Relaxed structures from a DFT study of Mo((CH3)3CN)2(N(CH3)2) adsorbed on Si-terminated Mo5Si3(110)

They can include metastable forms and reference structures, such as a clean host or a free molecule. Learned potentials proposed many of the starting structures, and made any amorphous part.

A slab (C10H24Mo51N3Si40), relaxed in rev-vdW-DF2 with the first 35 atoms held:
128
Lattice="14.0363 0 0 -6.6495 11.9353 0 0 0 25" pbc="T T F"
Si 1.071 0.597 6
Si 3.213 1.79 6
Si 5.356 2.984 6
Si 7.498 4.177 6
Si 9.64 5.371 6
Si -2.254 6.564 6
Si -0.111 7.758 6
Si 2.031 8.951 6
Si 4.173 10.145 6
Si 6.316 11.339 6
Mo 5.286 0.589 7.01
Mo 10.893 0.604 7.01
Mo 1.141 2.991 7.01
Mo 9.571 2.977 7.01
Mo -0.181 5.364 7.01
Mo 5.425 5.378 7.01
Mo -4.326 7.765 7.01
Mo 4.104 7.751 7.01
Mo -5.648 10.138 7.01
Mo -0.042 10.152 7.01
Si 8.089 0.597 7.129
Si -1.662 2.984 7.129
Si 2.622 5.371 7.129
Si 6.907 7.758 7.129
Si -2.845 10.145 7.129
Mo 2.634 0.311 8.058
Mo -0.491 0.882 8.058
Mo 6.918 2.699 8.058
Mo 3.793 3.269 8.058
Mo -2.833 5.086 8.058
Mo 8.078 5.656 8.058
Mo 1.451 7.473 8.058
Mo -1.674 8.043 8.058
Mo 5.736 9.86 8.058
Mo 2.611 10.43 8.058
Mo 7.041 0.004 9.423
Mo 9.148 1.175 9.421
Si 4.831 1.386 9.376
Si 1.591 2.187 9.378
Mo 11.324 2.395 9.427
Mo -0.611 3.573 9.429
Si 9.13 3.775 9.377
Si 5.87 4.573 9.371
Mo 1.559 4.786 9.421
Mo 3.662 5.956 9.419
Si -0.642 6.175 9.389
Si 10.148 6.975 9.433
Mo 5.837 7.16 9.388
Si 3.655 8.558 9.384
Si 0.411 9.347 9.379
Mo -3.912 9.554 9.445
Mo -1.787 10.731 9.399
Si 7.941 10.937 9.398
Si 4.706 11.73 9.386
Mo 7.963 8.352 9.467
Mo 2.619 0.28 10.743
Mo -0.479 0.904 10.726
Mo 6.929 2.654 10.704
Mo 3.781 3.294 10.731
Mo 11.201 5.077 10.743
Mo 8.098 5.669 10.726
Mo 1.463 7.449 10.732
Mo -1.742 8.061 10.749
Mo 5.778 9.85 10.749
Mo 2.617 10.455 10.746
Mo 5.299 0.582 11.719
Mo 10.896 0.601 11.736
Mo 9.583 2.943 11.731
Mo 1.141 3.025 11.727
Mo 5.381 5.325 11.717
Mo -0.191 5.367 11.743
Si 6.791 7.602 11.724
Mo 4.099 7.734 11.73
Mo -0.048 10.149 11.72
Si -2.792 10.184 11.748
Si 8.099 0.586 11.838
Si 12.37 2.985 11.828
Si 2.619 5.374 11.834
Mo -5.597 10.166 11.921
Mo 9.611 7.828 12.027
Si 3.231 1.797 12.744
Si 7.493 4.146 12.692
Si 2.011 8.94 12.724
Si 6.33 11.414 12.729
Si 1.089 0.683 12.787
Si 5.376 2.949 12.765
Si 9.62 5.334 12.774
Si -2.267 6.572 12.776
Si -0.131 7.755 12.76
Si 4.223 10.137 12.863
N 8.713 9.036 13.668
Mo 6.601 8.746 13.867
H -2.573 9.522 14.273
H -3.446 11.092 14.27
N 4.674 9.824 14.664
H 3.604 7.991 14.845
C -3.317 10.138 14.801
H 4.722 5.459 14.908
C -4.638 9.392 14.982
H 7.174 4.734 15.113
N 6.468 7.448 15.062
H 5.538 11.739 15.085
H -3.626 7.478 15.211
H -5.798 11.224 15.3
C 3.766 8.916 15.405
H 2.792 9.411 15.572
C 4.894 10.989 15.557
C -4.342 8.108 15.758
C -5.568 10.283 15.822
H -2.9 10.365 15.796
H 3.925 11.462 15.794
C 4.882 5.777 15.95
H 8.773 7.541 15.909
C 7.325 5.334 16.02
H 8.351 5.718 16.011
C 6.263 6.45 16.102
H 7.524 9.763 16.064
H 4.061 6.438 16.247
H 4.212 8.681 16.38
H 5.365 10.65 16.493
H 4.846 4.882 16.589
H -3.911 8.355 16.741
H -5.081 10.53 16.778
H 7.207 4.669 16.889
C 6.379 7.142 17.477
H 7.39 7.543 17.631
H 5.661 7.968 17.575
H 6.171 6.41 18.271

A slab (C10H24Mo51N3Si40), relaxed in rev-vdW-DF2 with the first 35 atoms held:
128
Lattice="14.0363 0 0 -6.6495 11.9353 0 0 0 25" pbc="T T F"
Si 1.071 0.597 6
Si 3.213 1.79 6
Si 5.356 2.984 6
Si 7.498 4.177 6
Si 9.64 5.371 6
Si -2.254 6.564 6
Si -0.111 7.758 6
Si 2.031 8.951 6
Si 4.173 10.145 6
Si 6.316 11.339 6
Mo 5.286 0.589 7.01
Mo 10.893 0.604 7.01
Mo 1.141 2.991 7.01
Mo 9.571 2.977 7.01
Mo -0.181 5.364 7.01
Mo 5.425 5.378 7.01
Mo -4.326 7.765 7.01
Mo 4.104 7.751 7.01
Mo -5.648 10.138 7.01
Mo -0.042 10.152 7.01
Si 8.089 0.597 7.129
Si -1.662 2.984 7.129
Si 2.622 5.371 7.129
Si 6.907 7.758 7.129
Si -2.845 10.145 7.129
Mo 2.634 0.311 8.058
Mo -0.491 0.882 8.058
Mo 6.918 2.699 8.058
Mo 3.793 3.269 8.058
Mo -2.833 5.086 8.058
Mo 8.078 5.656 8.058
Mo 1.451 7.473 8.058
Mo -1.674 8.043 8.058
Mo 5.736 9.86 8.058
Mo 2.611 10.43 8.058
Mo 7.034 0.022 9.429
Mo 9.15 1.173 9.42
Si 4.829 1.405 9.391
Si 1.584 2.175 9.384
Mo 11.32 2.394 9.409
Mo -0.607 3.561 9.417
Si 9.119 3.772 9.374
Si 5.862 4.589 9.431
Mo 1.566 4.778 9.398
Si -0.614 6.171 9.372
Si -3.87 6.965 9.363
Mo 7.981 8.364 9.393
Si 3.668 8.539 9.43
Si 0.419 9.354 9.379
Mo -3.882 9.57 9.41
Mo -1.781 10.739 9.419
Si 7.935 10.946 9.387
Si 4.709 11.706 9.375
Mo 3.686 5.966 9.451
Mo 5.854 7.17 9.476
Mo 6.92 2.7 10.735
Mo -2.802 5.061 10.706
Mo 8.053 5.651 10.726
Mo -1.67 8.067 10.728
Mo 2.586 10.424 10.712
Mo 2.648 0.29 10.755
Mo 13.531 0.894 10.752
Mo 3.811 3.328 10.754
Mo 1.47 7.473 10.752
Mo 5.71 9.785 10.783
Mo 5.296 0.6 11.744
Mo 10.873 0.654 11.67
Mo 1.143 2.984 11.731
Mo 9.587 2.974 11.723
Mo -0.183 5.342 11.715
Si 2.547 5.336 11.734
Mo -4.24 7.771 11.696
Si 7.148 7.79 11.728
Mo -5.565 10.157 11.717
Mo -0.066 10.163 11.731
Si 8.088 0.598 11.82
Si -1.656 2.981 11.821
Si -2.813 10.152 11.831
Mo 4.019 7.688 12.002
Mo 5.415 5.471 12.051
Si 9.674 5.37 12.707
Si 1.065 0.593 12.807
Si 3.226 1.805 12.766
Si 5.355 2.986 12.778
Si 7.539 4.165 12.76
Si -2.229 6.537 12.766
Si -0.125 7.743 12.758
Si 1.959 8.996 12.815
Si 4.121 10.199 12.753
Si 6.366 11.228 12.754
N 4.824 6.698 13.748
Mo 5.954 8.448 13.692
H 2.923 4.582 14.231
H 2.092 6.176 14.157
N 5.38 10.492 14.158
H 11.149 1.174 14.409
C 2.777 5.546 14.742
H -4.703 8.586 14.808
H 12.873 1.081 14.879
H 8.084 9.848 14.882
H 7.272 5.739 15.027
C 4.103 6.251 15.021
N 7.354 7.843 14.98
H 2.893 11.273 15.035
H 8.908 6.437 15.139
C 11.848 0.819 15.188
H 5.406 4.503 15.247
H 3.086 8.141 15.328
C 8.366 8.861 15.273
C 7.851 6.566 15.444
C 5.039 11.251 15.437
H 2.278 5.332 15.702
C 3.586 10.993 15.846
C 4.953 5.29 15.867
C 3.788 7.487 15.865
H 11.621 1.372 16.113
H 4.708 8.046 16.101
H 3.408 9.949 16.119
H 7.024 11.139 16.331
H 5.735 5.817 16.42
H 8.512 8.945 16.367
H 4.3 4.801 16.605
H 7.83 6.51 16.551
C 5.995 10.826 16.555
H 5.984 9.736 16.703
H 3.342 11.619 16.718
H 3.324 7.188 16.817
H 5.692 11.307 17.497

A slab (C10H24Mo51N3Si40), relaxed in rev-vdW-DF2 with the first 35 atoms held:
128
Lattice="14.0363 0 0 -6.6495 11.9353 0 0 0 25" pbc="T T F"
Si 1.071 0.597 6
Si 3.213 1.79 6
Si 5.356 2.984 6
Si 7.498 4.177 6
Si 9.64 5.371 6
Si -2.254 6.564 6
Si -0.111 7.758 6
Si 2.031 8.951 6
Si 4.173 10.145 6
Si 6.316 11.339 6
Mo 5.286 0.589 7.01
Mo 10.893 0.604 7.01
Mo 1.141 2.991 7.01
Mo 9.571 2.977 7.01
Mo -0.181 5.364 7.01
Mo 5.425 5.378 7.01
Mo -4.326 7.765 7.01
Mo 4.104 7.751 7.01
Mo -5.648 10.138 7.01
Mo -0.042 10.152 7.01
Si 8.089 0.597 7.129
Si -1.662 2.984 7.129
Si 2.622 5.371 7.129
Si 6.907 7.758 7.129
Si -2.845 10.145 7.129
Mo 2.634 0.311 8.058
Mo -0.491 0.882 8.058
Mo 6.918 2.699 8.058
Mo 3.793 3.269 8.058
Mo -2.833 5.086 8.058
Mo 8.078 5.656 8.058
Mo 1.451 7.473 8.058
Mo -1.674 8.043 8.058
Mo 5.736 9.86 8.058
Mo 2.611 10.43 8.058
Si 9.129 3.797 9.345
Mo 7.024 0.014 9.417
Mo 9.142 1.19 9.414
Si 4.825 1.397 9.386
Si 1.613 2.188 9.392
Mo 11.325 2.406 9.416
Mo -0.596 3.563 9.421
Si 5.877 4.601 9.437
Mo 1.567 4.786 9.438
Si -0.644 6.163 9.38
Si 10.154 6.956 9.417
Mo 5.827 7.163 9.391
Mo 7.974 8.341 9.447
Si 3.647 8.554 9.366
Si 0.39 9.342 9.376
Mo -3.908 9.552 9.439
Mo -1.792 10.726 9.415
Si -6.089 10.93 9.408
Si 4.688 11.746 9.362
Mo 3.676 5.943 9.458
Mo 2.622 0.256 10.748
Mo -0.485 0.894 10.716
Mo 6.921 2.654 10.705
Mo 8.104 5.624 10.748
Mo 1.46 7.453 10.736
Mo 5.731 9.887 10.732
Mo 2.568 10.465 10.698
Mo 3.827 3.326 10.764
Mo -2.802 5.073 10.755
Mo -1.71 8.037 10.758
Mo 9.633 2.898 11.624
Si 6.731 7.756 11.643
Mo 5.28 0.567 11.739
Mo 10.894 0.606 11.71
Mo 1.151 2.99 11.746
Mo -0.146 5.36 11.733
Mo 4.003 7.816 11.721
Mo -0.059 10.153 11.727
Si 8.071 0.586 11.812
Si -1.623 2.991 11.809
Si -2.81 10.153 11.786
Si 2.631 5.378 11.858
Mo -4.293 7.826 11.889
Mo 8.353 10.065 11.925
Mo 5.468 5.474 12.087
Si 7.529 4.076 12.702
Si 4.114 10.202 12.73
Si 6.276 11.372 12.75
Si 1.065 0.601 12.765
Si 3.209 1.781 12.758
Si 5.372 2.937 12.767
Si 9.686 5.376 12.769
Si -2.194 6.536 12.84
Si -0.105 7.765 12.77
Si 1.993 9.005 12.774
N 8.596 8.619 13.523
Mo 7.727 6.69 13.572
H 5.114 8.142 14.049
N 8.609 4.584 14.088
N 5.675 6.1 14.249
H 8.576 1.864 14.396
H 10.832 2.967 14.409
H -3.758 10.676 14.524
H -2.9 9.109 14.605
H 3.822 7.069 14.68
C 4.912 7.273 14.692
C 8.98 8.972 14.936
C -3.718 9.704 15.039
H 6.041 4.191 15.129
H 7.836 10.818 15.138
H 11.081 4.539 15.225
H 4.36 4.758 15.25
C 8.331 2.424 15.314
C 10.542 3.579 15.279
C 9.025 3.791 15.323
C 5.418 5.077 15.278
H 9.909 7.028 15.325
H 7.237 2.511 15.386
H 6.891 9.345 15.461
C 7.877 9.818 15.587
H 8.102 7.07 15.655
H 5.186 7.561 15.728
C 9.075 7.644 15.692
H -3.486 9.891 16.101
H 8.68 1.827 16.17
H 10.872 3.052 16.188
H 5.616 5.493 16.285
C 8.675 4.528 16.622
H 7.627 4.846 16.646
H 8.079 9.931 16.663
H 9.321 5.4 16.775
H 9.207 7.801 16.774
H 8.841 3.845 17.469

A slab (C10H24Mo51N3Si40), relaxed in rev-vdW-DF2 with the first 35 atoms held:
128
Lattice="14.0363 0 0 -6.6495 11.9353 0 0 0 25" pbc="T T F"
Si 1.071 0.597 6
Si 3.213 1.79 6
Si 5.356 2.984 6
Si 7.498 4.177 6
Si 9.64 5.371 6
Si -2.254 6.564 6
Si -0.111 7.758 6
Si 2.031 8.951 6
Si 4.173 10.145 6
Si 6.316 11.339 6
Mo 5.286 0.589 7.01
Mo 10.893 0.604 7.01
Mo 1.141 2.991 7.01
Mo 9.571 2.977 7.01
Mo -0.181 5.364 7.01
Mo 5.425 5.378 7.01
Mo -4.326 7.765 7.01
Mo 4.104 7.751 7.01
Mo -5.648 10.138 7.01
Mo -0.042 10.152 7.01
Si 8.089 0.597 7.129
Si -1.662 2.984 7.129
Si 2.622 5.371 7.129
Si 6.907 7.758 7.129
Si -2.845 10.145 7.129
Mo 2.634 0.311 8.058
Mo -0.491 0.882 8.058
Mo 6.918 2.699 8.058
Mo 3.793 3.269 8.058
Mo -2.833 5.086 8.058
Mo 8.078 5.656 8.058
Mo 1.451 7.473 8.058
Mo -1.674 8.043 8.058
Mo 5.736 9.86 8.058
Mo 2.611 10.43 8.058
Mo 7.051 0.021 9.41
Mo 9.152 1.191 9.416
Si 4.832 1.399 9.385
Si 1.612 2.159 9.376
Mo 11.32 2.41 9.427
Mo -0.6 3.562 9.417
Si 9.113 3.791 9.389
Si 5.868 4.563 9.387
Mo 1.571 4.781 9.409
Mo 3.678 5.949 9.422
Si -0.627 6.161 9.373
Si 10.145 6.979 9.431
Mo 5.852 7.165 9.409
Si 3.671 8.557 9.373
Si 0.412 9.351 9.364
Mo -1.772 10.751 9.393
Si -6.082 10.925 9.427
Si 4.701 11.74 9.377
Mo 7.967 8.352 9.461
Mo -3.9 9.557 9.482
Mo 13.523 0.879 10.697
Mo -2.821 5.084 10.72
Mo 1.481 7.45 10.709
Mo -1.699 8.039 10.725
Mo 2.611 10.455 10.724
Mo 2.613 0.232 10.787
Mo 6.934 2.681 10.755
Mo 3.782 3.28 10.752
Mo 8.097 5.715 10.753
Mo 5.75 9.859 10.753
Mo 5.368 0.614 11.713
Mo 10.864 0.619 11.727
Mo 1.125 3.036 11.674
Mo 9.582 2.981 11.74
Mo -0.165 5.361 11.726
Mo 5.431 5.365 11.742
Mo 4.096 7.731 11.721
Si -2.6 10.178 11.73
Mo 0.042 10.155 11.7
Si 8.116 0.603 11.829
Si -1.657 2.986 11.82
Si 2.627 5.366 11.826
Si 6.825 7.715 11.764
Mo 8.288 10.076 11.999
Mo -4.353 7.868 12.05
Si 1.018 0.654 12.747
Si 9.663 5.359 12.74
Si -0.083 7.757 12.716
Si 3.258 1.68 12.765
Si 5.348 2.976 12.811
Si 7.516 4.188 12.765
Si -2.222 6.554 12.753
Si 2.054 8.926 12.768
Si 4.153 10.139 12.75
Si 6.239 11.412 12.784
Mo -3.811 10.799 13.689
N -4.974 9.098 13.775
H 6.358 8.363 14.124
N 2.288 0.894 14.156
H 1.354 3.468 14.501
H 8.012 6.531 14.614
H 5.111 0.097 14.797
H -0.411 10.656 14.794
H 6.571 9.938 14.933
H 3.069 3.404 15.004
C 6.82 8.868 14.983
N -2.455 10.116 14.974
H -0.218 1.669 15.102
H -1.131 8.488 15.13
C 8.334 8.645 15.055
H -2.863 8.067 15.224
C -1.353 11.04 15.234
C 2.045 3.102 15.281
H 9.607 6.868 15.334
C 8.548 7.155 15.344
C 1.931 1.584 15.461
C -2.12 8.816 15.511
C 0.484 1.253 15.844
H 0.304 0.173 15.916
H 6.357 8.451 15.892
H -5.254 10.529 16.063
H 1.784 3.606 16.224
H 3.934 1.452 16.3
H 8.141 6.923 16.341
C -5.221 9.452 16.273
H -1.21 11.16 16.326
C 2.91 1.136 16.55
H -2.038 8.855 16.615
H -4.209 9.193 16.593
H 2.903 0.045 16.678
H 0.247 1.704 16.819
H 8.132 9.261 17.115
H 2.636 1.602 17.508
